| formula | symmetry | functional | calculated smallest direct gap [eV] |
|---|---|---|---|
| La4PtO8 | Cmmm | M06-HF | 10.19 |
| Ga2PSb | P3m1, no. 156 | HISS | 0.331 |